First-principles data

Mo(110) + adatom, reaction Mo* + 6 CO(g) → Mo(CO)6(g) at the added Mo atom (originally bonded to 4 Mo), 1.75 nm² supercell | rev-vdW-DF2//r²SCAN+rVV10 (remark: not checked against measurements) | ΔE_overall per atom removed -5.95 eV
Ru bulk [P63/mmc], etch reaction Ru(s) + 2 HCl(g) + 3 CO(g) → RuCl2(CO)3(g) + H2(g) | r²SCAN+rVV10 | ΔE_overall per atom removed -2.43 eV
HfF4 (bulk) [C2/c], etch reaction HfF4(s) + 2 HBr(g) → HfF2Br2(g) + 2 HF(g) | ωB97M-V//r²SCAN+rVV10 (remark: only r2SCAN+rVV10 has a lab check's verdict) | ΔE_overall per atom removed 3.14 eV
amorphous-state AlOF, reaction Al* + 3 F* + 2 HBr(g) → Al vacancy + AlFBr2(g) + 2 HF(g) at a top Al atom (originally bonded to 4 F and 2 O), 1.39 nm² supercell with the surface rebuilt | rev-vdW-DF2//r²SCAN+rVV10 (remark: r2SCAN+rVV10 missed its lab check on which materials etch; one site of one small amorphous model) | ΔE_overall per atom removed 5.16 eV
bare (10-10) surface of wurtzite ZnO, reaction Zn* + 2 HCl(g) + TMEDA(g) → Zn vacancy holding 2 H + ZnCl2(TMEDA)(g) (TMEDA = tetramethylethylenediamine) at a top Zn atom (originally bonded to 3 O), 1.34 nm² supercell | HSE06-D3(BJ)//r²SCAN+rVV10 (remark: not checked against measurements) | ΔE_overall per atom removed -3.02 eV
(110) surface of MgF2, reaction Mg* + 2 F* + 2 SiBr4(g) → Mg vacancy + MgBr2(g) + 2 SiFBr3(g) at a top Mg atom (originally bonded to 5 F), 1.58 nm² supercell | HSE06-D3(BJ)//r²SCAN+rVV10 (remark: r2SCAN+rVV10 missed its lab check on which materials etch) | ΔE_overall per atom removed 4.40 eV
clean In2O3(111) slab with the bixbyite structure, reaction In* + 3 HCl(g) + en(g) → In vacancy holding 3 H + InCl3(en)(g) (en = ethylenediamine) at a top In atom (originally bonded to 5 O), 1.78 nm² supercell | ωB97M-V//r²SCAN+rVV10 (remark: not checked against measurements; the last uptake includes an O atom's return to its site) | ΔE_overall per atom removed -3.19 eV
bulk Cu [Fm-3m], etch reaction Cu(s) + 2 HCl(g) + PMe3(g) → CuCl2(PMe3)(g) + H2(g) | rev-vdW-DF2//r²SCAN+rVV10 (remark: only r2SCAN+rVV10 has a lab check's verdict) | ΔE_overall per atom removed -0.32 eV
α-AlF3(01-12) at the pentacoordinated surface site, reaction Al* + 3 F* + C2H6(g) → Al vacancy + AlF2(C2H5)(g) + HF(g) at a top Al atom (originally bonded to 5 F), 1.92 nm² supercell | rev-vdW-DF2//r²SCAN+rVV10 (remark: r2SCAN+rVV10 missed its lab check on which materials etch) | ΔE_overall per atom removed 6.52 eV
NiCl2(10-14), reaction Ni* + 2 Cl* + HBr(g) → Ni vacancy + NiClBr(g) + HCl(g) at a top Ni atom (originally bonded to 5 Cl), 1.44 nm² cell | r²SCAN+rVV10 (remark: this method missed its lab check on which materials etch) | ΔE_overall per atom removed 3.27 eV
fluorinated m-ZrO2(-111), F areal density 18.0 × 10¹⁴ cm⁻², reaction Zr* + 4 F* + 4 HI(g) → Zr vacancy + ZrI4(g) + 4 HF(g) at a top Zr atom (originally bonded to already come out onto the surface, 6.4 Å from its site, and has 6 F), 1.33 nm² supercell with the surface rebuilt | rev-vdW-DF2//r²SCAN+rVV10 (remark: r2SCAN+rVV10 missed its lab check on which materials etch; the surface has many rebuilt forms, and lower ones may exist; the surface is metastable, as it has a lower form) | ΔE_overall per atom removed 3.33 eV
fluorinated α-Al2O3(0001), with 15.3 F per nm², reaction Al* + 3 F* + 2 HCOOH(g) → Al vacancy + AlF(HCOO)2(g) + 2 HF(g) at a top Al atom (originally bonded to 3 O and 3 F), 1.37 nm² cell | ωB97M-V//r²SCAN+rVV10 (remark: r2SCAN+rVV10 missed its lab check on which materials etch) | ΔE_overall per atom removed 4.45 eV
CuI (bulk) [F-43m], etch reaction CuI(s) + 2 CO(g) → CuI(CO)2(g) | ωB97M-V//r²SCAN+rVV10 (remark: only r2SCAN+rVV10 has a lab check's verdict) | ΔE_overall per atom removed 0.73 eV
(100) surface of AgCl, reaction Ag* + Cl* + SMe2(g) → Ag vacancy + AgCl(SMe2)(g) at a top Ag atom (originally bonded to 4 Cl), 1.81 nm² supercell | HSE06-D3(BJ)//r²SCAN+rVV10 (remark: not checked against measurements; the whole slab distorted, so it may not be the real surface) | ΔE_overall per atom removed 1.50 eV
Cu2O (bulk) [Pn-3m], etch reaction 1/2 Cu2O(s) + Htfac(g) → Cu(tfac)(g) + 0.5 H2O(g) (tfac = trifluoroacetylacetonate) | RPBE//r²SCAN+rVV10 (remark: only r2SCAN+rVV10 has a lab check's verdict) | ΔE_overall per atom removed 1.20 eV
ScF3(100) at its fivefold site, reaction Sc* + 3 F* + 2 HCl(g) → Sc vacancy + ScFCl2(g) + 2 HF(g) at a top Sc atom (originally bonded to 5 F), 1.62 nm² cell | ωB97M-V//r²SCAN+rVV10 (remark: r2SCAN+rVV10 missed its lab check on which materials etch; the vacancy's form may be peculiar to r2SCAN+rVV10) | ΔE_overall per atom removed 5.70 eV
(100) surface of LiF, reaction Li* + F* + PMe3(g) → Li vacancy + LiF(PMe3)(g) at a top Li atom (originally bonded to 5 F), 1.18 nm² supercell | rev-vdW-DF2//r²SCAN+rVV10 (remark: not checked against measurements) | ΔE_overall per atom removed 3.12 eV
(10-14) surface of MgCl2, reaction Mg* + 2 Cl* + H(Me2amd)(g) → Mg vacancy + MgCl(Me2amd)(g) + HCl(g) (Me2amd = N,N'-dimethylacetamidinate) at a top Mg atom (originally bonded to 5 Cl), 1.56 nm² supercell | HSE06-D3(BJ)//r²SCAN+rVV10 (remark: r2SCAN+rVV10 missed its lab check on which materials etch) | ΔE_overall per atom removed 3.59 eV
F-covered amorphous HfO2 (6.7 F atoms/nm²), reaction Hf* + 4 F* + 4 SiBr4(g) → Hf vacancy + HfBr4(g) + 4 SiFBr3(g) at a top Hf atom (originally bonded to 5 F and 1 O), 1.19 nm² supercell | RPBE//r²SCAN+rVV10 (remark: r2SCAN+rVV10 missed its lab check on which materials etch; one patch of a glass that a learned potential made; the surface is metastable, as it has a lower form) | ΔE_overall per atom removed 0.62 eV
HfF4 (bulk) [C2/c], etch reaction HfF4(s) + 2 NH3(g) → HfF4(NH3)2(g) | r²SCAN+rVV10 | ΔE_overall per atom removed 0.68 eV
CoCl2(10-14) carrying one additional CoCl2 formula unit, reaction Co* + 2 Cl* + TMEDA(g) → CoCl2(TMEDA)(g) (TMEDA = tetramethylethylenediamine) at the added Co atom (originally bonded to 4 Cl), 1.49 nm² supercell | rev-vdW-DF2//r²SCAN+rVV10 (remark: not checked against measurements) | ΔE_overall per atom removed -0.83 eV
(01-12) surface of InF3, reaction In* + 3 F* + 2 HCOOH(g) → In vacancy + InF(HCOO)2(g) + 2 HF(g) at a top In atom (originally bonded to 6 F), 1.17 nm² supercell | RPBE//r²SCAN+rVV10 (remark: r2SCAN+rVV10 missed its lab check on which materials etch) | ΔE_overall per atom removed 2.64 eV
Co bulk [P63/mmc], etch reaction Co(s) + 3 PF3(g) → Co(PF3)3(g) | r²SCAN+rVV10 | ΔE_overall per atom removed 0.20 eV
bulk SnF4 [I4/mmm], etch reaction SnF4(s) + H(Me2amd)(g) → SnF3(Me2amd)(g) + HF(g) (Me2amd = N,N'-dimethylacetamidinate) | RPBE//r²SCAN+rVV10 (remark: only r2SCAN+rVV10 has a lab check's verdict) | ΔE_overall per atom removed -0.11 eV
(111) surface of CaF2, reaction Ca* + 2 F* + CH3COOH(g) → Ca vacancy + CaF(CH3COO)(g) + HF(g) at a top Ca atom (originally bonded to 7 F), 1.52 nm² supercell | HSE06-D3(BJ)//r²SCAN+rVV10 (remark: r2SCAN+rVV10 missed its lab check on which materials etch) | ΔE_overall per atom removed 6.01 eV
fluorinated (010)-oriented beta-phase Ga2O3, fluorine areal density 11.6×10¹⁴ cm⁻², reaction Ga* + 3 F* + CH3COOH(g) → Ga vacancy + GaF2(CH3COO)(g) + HF(g) at a top Ga atom (originally bonded to 3 F and 2 O), 1.37 nm² supercell | RPBE//r²SCAN+rVV10 (remark: r2SCAN+rVV10 missed its lab check on which materials etch; the surface is metastable, as it has a lower form) | ΔE_overall per atom removed 1.85 eV
GaF3 (bulk) [R-3c], etch reaction GaF3(s) + 3 HCOOH(g) → Ga(HCOO)3(g) + 3 HF(g) | r²SCAN+rVV10 | ΔE_overall per atom removed 2.20 eV
Rh(111) + adatom, reaction Rh* + 2 HCl(g) + 2 PMe3(g) → RhCl2(PMe3)2(g) + H2(g) at the added Rh atom (originally bonded to 3 Rh), 1.55 nm² supercell | RPBE//r²SCAN+rVV10 (remark: not checked against measurements; its electronic state is in doubt; r2SCAN+rVV10's magnetism here may be an artefact) | ΔE_overall per atom removed -2.38 eV
clean h-La2O3(0001), reaction La* + 3 Hhfac(g) → La vacancy holding 3 H + La(hfac)3(g) at a top La atom (originally bonded to 6 O), 1.20 nm² supercell | RPBE//r²SCAN+rVV10 (remark: r2SCAN+rVV10 missed its lab check on which materials etch) | ΔE_overall per atom removed -2.53 eV
(010) surface of YF3, reaction Y* + 3 F* + Ga(NMe2)3(g) → Y vacancy + YF2(NMe2)(g) + GaF(NMe2)2(g) at a top Y atom (originally bonded to 8 F), 1.66 nm² supercell | ωB97M-V//r²SCAN+rVV10 (remark: r2SCAN+rVV10 missed its lab check on which materials etch) | ΔE_overall per atom removed 7.37 eV
(0001) surface of LaF3, reaction La* + 3 F* + 2 pyridine(g) → La vacancy + LaF3(py)2(g) (py = pyridine) at a top La atom (originally bonded to 9 F), 1.33 nm² supercell | r²SCAN+rVV10 (remark: not checked against measurements) | ΔE_overall per atom removed 4.34 eV
LaCl3 (bulk) [P63/m], etch reaction LaCl3(s) + 2 PMe3(g) → LaCl3(PMe3)2(g) | r²SCAN+rVV10 | ΔE_overall per atom removed 1.25 eV